First-principles data

compound	space group	functional	volume [Å³ per atom]
Mg₈NiIr₂	No. 12	r2SCAN meta-GGA	17.4
Fe4NiRh3	I4/mmm	r2SCAN meta-GGA	13.0